First-principles data

Calculations on the Cd2S2Se3Zn3 (1 0 0) surface [Imm2] (6.0 Å film) with DFT-HSE06 yield a surface energy σ of 0.39 J/m².
Calculations on Li3Hg2In3Se6S2 [P1] with DFT-PBEsol yield a hole effective mass (harmonic mean over directions) of 0.354 m₀, a G_VRH of 13.87 GPa, a Hill-averaged Young's modulus of 37.11 GPa, a maximum phonon frequency at Γ (simulation cell) of 372.5 1/cm, an E_mix (ref. Li3Hg2In3Se8 and Li3Hg2In3S8, both P-4) of 1.385 meV per atom and an isotropic Poisson ratio (VRH) of 0.338.
Calculations on a neutral Zn vacancy (site 3 of 5) in intermetallic La2Zn7Ga [P-4m2] (30-atom cell, from the pure elements) with r²SCAN+SOC (remark: doubtful: it includes the strain energy of another functional's geometry) yield a formation energy of 0.94 eV.
Calculations on Sb substituting for Te in a sheet of I6Li2Te (1 in 7) with WC yield a total spin moment per cell of 0.997 μB and a largest on-site spin moment of 0.109 μB.
With PBEsol+DMFT, we obtain for Mn2SnF6 [P-31m] a largest local d moment surviving at long times in the paramagnet of 4.912 μB and a largest instantaneous d-electron local moment of 4.921 μB.
Calculations on Bi substituting for Al in aluminum nitride (AlN) (1 in 36) with DFT-HSE06 yield a calculated widest gap in the density of states around E_F of 3.127 eV and a calculated E_LUMO − E_HOMO of 3.127 eV. Experimentally, undoped AlN (2H, P63mc) has a band gap of 6.2 eV (300 K).
With PET-OMat-S (machine-learned potential), we obtain for a neutral Au vacancy in Co2AuSe4 [I41/amd] (28-atom cell, from the pure elements) a formation energy of 0.34 eV.
Calculations on the (1 1 0) facet of ruthenium monoboride (RuB) [I41md] (7.0 Å film) with DFT-HSE06 (remark: doubtful: it includes the strain energy of another functional's geometry) yield a surface energy σ of 2.94 J/m².
Calculations on neutral antisite Rb on the Ca sublattice in rubidium calcium magnesium antimonide Rb2CaMgSb2 [P-4m2] (24-atom cell) with DFT-r2SCAN yield a mean outward relaxation of the nearest neighbours around the defect of 0.205 Å and a largest displacement magnitude among host-lattice atoms of 0.208 Å.
Calculations on a neutral As vacancy in Y10Sn3As3 [P-62m] (32-atom cell, from the pure elements) with PET-MAD-S 1.6 (machine-learned potential) yield a formation energy of 4.26 eV.
Calculations on the (1 1 0) facet of sodium lead iridium hydride NaPbIrH6 [F-43m] (10.4 Å film) with DFT-PBEsol yield a calculated min. direct gap of 2.015 eV.
With DFT-PBEsol, we obtain for Ruddlesden-Popper Sr2TiO4 [I4/mmm] a unit-cell parameter a of 3.876 Å and a c lattice constant of 12.52 Å. In the lab, it shows a = 3.884, c = 12.6 Å (K2MgF4 type).
Calculations on alpha-iron(II) molybdate with OFR2 yield a DOS within ~0.4 eV of E_F of 0.317 states/eV per atom, a spin polarization around the Fermi energy of -99.86 % and a largest on-site spin moment of 3.604 μB.
Calculations on the (100) surface of φ-AgIn2 [I4/mcm] (10.2 Å film) with DFT-r2SCAN yield a calculated band-gap energy of 0.00 eV. When bulk AgIn2 (C16, I4/mcm) is measured, the band gap is 0 eV (a metal, no gap).
With DFT-HSE06, we obtain for the (11-20) facet of lithium ruthenium oxide LiRuO3 [R-3c] (10.1 Å film) a DOS within ~0.2 eV of E_F of 0.114 states/eV per atom.
Calculations on the lanthanum platinum germanide LaPtGe2 [Cmcm] with PET-OMat-S (machine-learned potential) yield a G_VRH of 39.02 GPa, a Hill-averaged Young's modulus of 102.7 GPa, a maximum phonon frequency at Γ (simulation cell) of 227.9 1/cm, an isotropic Poisson ratio (VRH) of 0.316, a polycrystalline longitudinal sound velocity of 3.958 km/s and a transverse acoustic velocity v_T in polycrystalline form of 2.054 km/s.